Calculated properties

With r2SCAN meta-GGA, we obtain for a (112)-oriented surface of Al4Zn3Zr [P4/mmm] a work function of 4.20 eV.

With r2SCAN+rVV10, we obtain for the (0001) surface of Mg8InBi6 [R-3] a work function of 4.31 eV.

Calculations on a (001)-oriented surface of Mg2BaSi2 [I4/mmm] with r2SCAN meta-GGA yield a work function of 2.45 eV.

Calculations on a (010)-oriented surface of RhNiP6 [C2/m] with r2SCAN meta-GGA yield a work function of 5.22 eV.

Calculations on a (10-14)-oriented surface of NiZr2P2 [P6_3/mmc] (NM calculation) with r2SCAN meta-GGA yield a work function of 3.95 eV.

With r2SCAN meta-GGA, we obtain for a (110)-oriented surface of Pt8Ti [I4/mmm] a work function of 5.39 eV.

Calculations on a (103)-oriented surface of Ti3Sc3N5 [Pmmm] with r2SCAN meta-GGA yield a work function of 2.81 eV.

With r2SCAN meta-GGA, we obtain for the (211) surface of V3Ru [Fm-3m] a work function of 4.05 eV.

Calculations on a (20-1)-oriented surface of GeNbSe [C2/m] with r2SCAN+rVV10 yield a work function of 4.92 eV.

With r2SCAN meta-GGA, we obtain for a (0001)-oriented surface of LaBaS2 [R-3m] a work function of 2.51 eV.

With r2SCAN meta-GGA, we obtain for a (130)-oriented surface of CuHf [Cmcm] a work function of 4.05 eV.

Calculations on a (001)-oriented surface of In2La [Imma] with r2SCAN meta-GGA yield a work function of 2.82 eV.